DFT results

Q: What does learned potential, on a structure that it relaxed and DFT didn't give for the (11-20) surface of PdPtSn2 in P-3m1?
A: The MLIP adsorption energy of C (MLIP-relaxed structure, no DFT relaxation) is 4.05 eV, the E_ads of CH3 (MLIP energy and geometry, no DFT relaxation) is 0.53 eV and the machine-learning force field (MLFF) ΔE_ads(C) − ΔE_ads(CH3) after MLFF relaxation with no DFT refinement is 3.52 eV.

Task: estimate the learned potential, on a structure that it relaxed and DFT didn't result for the (001) surface of GdCoP2 in P4/nmm.
Answer: MLIP adsorption energy of C (MLIP-relaxed structure, no DFT relaxation) 3.39 eV, E_ads of CH3 (MLIP energy and geometry, no DFT relaxation) 1.36 eV and machine-learning force field (MLFF) ΔE_ads(C) − ΔE_ads(CH3) after MLFF relaxation with no DFT refinement 2.03 eV

Task: estimate the learned potential, on a structure that it relaxed and DFT didn't result for Ni31Si12(10-10) in P321.
Answer: MLIP adsorption energy of C (MLIP-relaxed structure, no DFT relaxation) 1.42 eV, MLIP adsorption energy of O (MLIP-relaxed structure, no DFT relaxation) -0.44 eV and ΔΔE_ads(C − O) with both relaxation and energies from a machine-learning interatomic potential and no DFT relaxation 1.86 eV

Q: What does learned potential, on a structure that it relaxed and DFT didn't give for the (001) surface of PrCoSn3 in I4mm?
A: The MLIP adsorption energy of C (MLIP-relaxed structure, no DFT relaxation) is 2.54 eV, the E_ads of CH3 (MLIP energy and geometry, no DFT relaxation) is 0.71 eV and the machine-learning force field (MLFF) ΔE_ads(C) − ΔE_ads(CH3) after MLFF relaxation with no DFT refinement is 1.84 eV.